Computed values

Compound & Case & Functional & Remark & Result \\
\hline
Ru(0001), with a quarter layer of O in hcp hollows (2×2) & band of the C-H stretch of CH3 bonded to N (the 3rd highest in wavenumber of 3 such; one mode per cell) at the reacting site after the step Ti(NMe2)4 → Ti(NMe2)3* + NMe2*, 1.0 nm² cell & GGA-PBEsol & such values missed their lab check in r2SCAN+rVV10; the product may have lower forms & harmonic frequency ω 2298 1/cm \\
amorphous SiO2 with 4.1 OH per nm² & band of the N-C stretch of CH2 bonded to C and N (mixed with the N-C stretch of CH3 bonded to N; the higher in wavenumber of 2 such; one mode per cell) at the reacting site before the step (O)2Hf(NEtMe)2* + H2O → (O)2Hf(NEtMe)(OH)* + HNEtMe (earlier: Hf(NEtMe)4 binds at O-H and loses NEtMe as HNEtMe, then the grafted group loses NEtMe as HNEtMe to another O-H), 1.5 nm² cell & r²SCAN+rVV10 & such values missed their lab check in r2SCAN+rVV10; one small patch, and a learned potential made the glass & harmonic frequency ω 1161 1/cm \\
GaN (gallium nitride) & B atom occupying a Ga lattice site adjacent to Be in an interstitial position, charge +2, Cs symmetry, local vibrational mode: the 2nd highest of 13, mainly a stretch of N-Be & RPBE at r²SCAN's lattice & - & harmonic frequency ω 850 1/cm \\
adsorbate-free (-111) face of monoclinic-phase HfO₂ & band of the rock of CH3 bonded to N (the 2nd highest in wavenumber of 3 such; one mode per cell) at the reacting site after the step SiMe2(NMe2)2 → SiMe2(NMe2)* + NMe2*, in-plane cell area of 1.3 nm² & r²SCAN+rVV10 & such values missed their lab check in r2SCAN+rVV10; the product may have lower forms & harmonic frequency ω 1177 1/cm; vibrational wavenumber in the harmonic approximation with hydrogen exchanged for deuterium 958 1/cm \\
Mo(110) with no preadsorbed species & band of the antisymmetric W-Cl stretch of Cl bonded to Mo and W (one mode per cell) at the reacting site before the step WCl4* → WCl3* + Cl* (earlier: WCl5 dissociates at its bond to Cl), in-plane cell area of 1.1 nm² & r²SCAN+rVV10 & such values missed their lab check in r2SCAN+rVV10 & harmonic frequency ω 309 1/cm \\
hydroxylated α-Al2O3(0001), with 15.3 bridging OH per nm² & band of the Al-O stretch of OH bonded to two Al and Hf (one mode per cell) at the reacting site before the step O-HfCl3* + H2O → O-HfCl2(OH)* + HCl (earlier: HfCl4 binds at O-H and loses Cl as HCl), 1.4 nm² cell & r²SCAN+rVV10 & such values missed their lab check in r2SCAN+rVV10; less sure, as it couples to atoms that were held & harmonic frequency ω 631 1/cm; vibrational wavenumber in the harmonic approximation with hydrogen exchanged for deuterium 597 1/cm \\
β-Si₃N₄(0001) surface terminated with 6.0 NH₂ and 6.0 NH per nm² & band of the umbrella of CH3 bonded to N (2 modes per cell) at the reacting site after the step N-Hf(NH2)(NMe2)2* + NH3 → N-Hf(NH2)2(NMe2)* + HNMe2 (earlier: Hf(NMe2)4 binds at N-H and loses NMe2 as HNMe2, then NH3 replaces the grafted group's NMe2 with NH2, releasing HNMe2), in-plane cell area of 1.5 nm² & GGA-PBEsol & such values missed their lab check in r2SCAN+rVV10; another conformer than in r2SCAN+rVV10; the product may have lower forms & harmonic vibrational frequency (intensity-weighted average) 1387 1/cm \\
InP (indium phosphide) & Mg atom occupying an In lattice site adjacent to a N atom occupying a P lattice site, charge -1, C3v symmetry, local vibrational mode: the 2nd highest of 4, 2-fold degenerate & RPBE at r²SCAN's lattice & - & ω_harm (64-site cell, 1 k-point) 439 1/cm \\
Si(100)-(2×1)-H phase with all dimers doubly occupied as H–Si–Si–H & band of the bend of SiH bonded to three Si (the lower in wavenumber of 2 such; 7 modes per cell) at the reacting site after the step Si-H* + Ir(acac)3 → Si-Ir(acac)2* + Hacac, in-plane cell area of 1.2 nm² & rev-vdW-DF2 & the product may have lower forms & harmonic vibrational frequency (intensity-weighted average) 575 1/cm \\
bare amorphous InGaZnO4 & band of the rock of CH3 bonded to Ga (mixed with the rock of CH3 bonded to Al; 2 modes per cell) at the reacting site before the step AlMe2* → AlMe* + Me* (earlier: AlMe3 monomer dissociates at its bond to Me), 1.2 nm² cell & r²SCAN+rVV10 & such values missed their lab check in r2SCAN+rVV10; one small patch, and a learned potential made the glass & harmonic vibrational frequency (intensity-weighted average) 750 1/cm; vibrational wavenumber in the harmonic approximation with hydrogen exchanged for deuterium 573 1/cm \\
Al(111) with no preadsorbed species & band of the C-C stretch of CH2 bonded to C and Ru (mixed with the C-C stretch of CH3 bonded to C; one mode per cell) at the reacting site after the step Ru(dmbd)(CO)3 → Ru(dmbd)(CO)2* + CO* (dmbd = 2,3-dimethylbutadiene), in-plane cell area of 1.1 nm² & r²SCAN+rVV10 & such values missed their lab check in r2SCAN+rVV10; the product may have lower forms & harmonic frequency ω 1290 1/cm \\